DFT results

Ni4Pt4Fe5 (space group #87), P = 4 GPa | BEEF-vdW | DOS within ~0.4 eV of EF: 1.006 states/eV per atom | spin polarization around the Fermi energy: -47.84 % | largest atomic spin magnetic moment: 2.788 μB
AgLaSeSO8 (space group #156), +2.4% biaxial strain in (0001), no Poisson relaxation | HSE06 | mean distance to the closest neighbouring atom: 1.720 Å | shortest center-to-vertex distance in the S coordination polyhedron: 1.470 Å | distance from sulfur to the furthest atom in its first coordination sphere: 1.474 Å
FeCoPdNi (space group P2/m) | LDA | DOS within ~0.2 eV of EF: 0.986 states/eV per atom | Fermi velocity averaged over the Fermi surface: 3.060 10⁵ m/s | spin polarization around the Fermi energy: -66.57 % | largest atomic spin magnetic moment: 2.721 μB
ZnCu4Hf (space group #216) | RPA@r2SCAN (remark: doubtful: it includes the strain energy of another functional's geometry) | ΔEf: -0.15 eV/atom
AgOsSc2 (space group #123) | PBEsol+SOC | DOS within ~0.2 eV of EF: 0.491 states/eV per atom
TiCrB4 (space group P6/mmm) | HSE06 | DOS within ~0.4 eV of EF: 0.251 states/eV per atom
Nb3VCr2Co2 (space group Cmmm) | PET-OMat-S (machine-learned potential) | ΔEf: -0.03 eV/atom
CdCaSr4 (space group #123) | HSE06 | stiffness matrix element C33: 17.03 GPa | stiffness matrix element C44: 11.99 GPa | Poisson's ratio (Voigt–Reuss–Hill average): 0.274 | polycrystalline longitudinal sound velocity: 2.929 km/s | transverse sound velocity vt of the polycrystalline aggregate: 1.635 km/s | elastic Debye temperature θD: 150.3 K
CuAgNi4 (space group #38) | PET-OMat-S (machine-learned potential) | volume per atom: 12.1 A^3/atom
SnHf2S5Se (space group #156), (0001) plane strained biaxially by -1.5% | rev-vdW-DF2 | volume per atom: 22.3 A^3/atom
Sn4CdZnSr4O2S12 (space group #81) | HSE06 | volume per atom: 25.7 A^3/atom
CaSrS4 (space group #125) | HSE06 | calculated minimum direct band gap: 2.439 eV | median energy of optical transitions: 7.581 eV
Tl4CdP4Se (space group #160), uniaxial [1-100] strain of +2.4% | r2SCAN | average lateral strain: -0.668 %
Pd6CoTa (space group #187), at the lattice parameters of TaNbPd6 | r2SCAN | calculated band-gap energy: 0.00 eV
AgGe (space group P6/mmm) | WC (remark: doubtful) | DOS within ~0.2 eV of EF: 0.470 states/eV per atom
Hg2MgSTe2 (space group #8) | HSE06 | ΔEf: -0.55 eV/atom
Pt2UP2 (space group #129) | HISS | magnetic moment: 0.44 μ_B/atom
AlSnF5 (space group #71) | HSE06 | calculated minimum direct band gap: 5.376 eV | median energy of optical transitions: 9.608 eV
Re2AlGaSi2 (space group I-4m2) | LAK (remark: doubtful: it includes the strain energy of another functional's geometry) | ΔEf: -0.41 eV/atom
Au2Cu2O3 (space group I41/amd) | HSE06 (remark: doubtful) | magnetic moment: 0.29 μ_B/atom
KNa2VO4 (space group I-42m) | SCAN+rVV10 | volume per atom: 14.6 A^3/atom
Al3Sc4N7 (space group #160) | HSE06 | calculated minimum direct band gap: 2.547 eV | hole effective mass mh* harmonically averaged over directions: 0.449 m0
Zn7Ru (space group #225) | r2SCAN | DOS within ~0.2 eV of EF: 0.464 states/eV per atom
AlPt3Mg4 (space group #123) | PET-OMat-S (machine-learned potential) | bulk modulus: 104 GPa